vdW-DF2 predicts that tBuCOOH adsorbed on Mo(110), with half a layer of O in threefold hollows (2×1) (molecular adsorption, coverage 0.89 nm⁻²) has a shortest O(adsorbate)-Mo(surface) bond length of 2.32 Å.